Computed values

formula  symmetry  functional  result
Co7Na3O14 (021) surface  Cm  r2SCAN+U+rVV10  specific surface energy 1.22 J/m²
La2Ba2GeS3  Pmma  DFT-PBEsol  calculated E_g 0.00 eV